r2SCAN+rVV10 with HSE06 band edges gives Pm-3m TlCl(110) on R-3m Bi2Te3(0001) a valence band offset E_v(TlCl) − E_v(Bi2Te3) of -0.60 eV and a conduction band offset E_c(TlCl) − E_c(Bi2Te3) of 1.53 eV.
r2SCAN with HSE06 band edges predicts that S incorporated on the N sublattice (S_N) in Hf2N2O (P1, no. 1) (site 1a at 0.5 0.26 0.03) has a (-/+) CTL below the CBM of 0.26 eV.
r2SCAN+rVV10 gives the 197Au Mössbauer spectrum of Au2P2S6 (C2/m) a QS(Au) of 1.50 mm/s, an EFG tensor eigenvalue V_zz for Au of 14.1 ×10²¹ V/m² and an EFG asymmetry parameter η at the Au site of 0.19.
r2SCAN+rVV10 gives Sr2RhN (P4/mmm) a net magnetic moment μ of 0.00 μB per atom.
r²SCAN predicts that MgPd3Au2 (P-62m) has an EFG asymmetry parameter η at the Pd site of 0.12.
r2SCAN+rVV10 and r2SCAN predicts that Cd5SeS4 (R3m) has an effective mass of the hole polaron of 1.5 m₀.
r²SCAN gives the 193Ir Mössbauer spectrum of Ca2NiIrN2 (P42/mnm) a QS(Ir) of -8.88 mm/s, an EFG tensor eigenvalue V_zz for Ir of -57.6 ×10²¹ V/m² and an EFG asymmetry parameter η at the Ir site of 0.02.
r²SCAN gives Al5O3N3 (Pmm2) (remark: signs depend on the cell's orientation) a d33 coefficient for second-harmonic generation of 0.70 pm/V, a d31 coefficient for second-harmonic generation of -0.17 pm/V and a d32 coefficient for second-harmonic generation of 0.09 pm/V.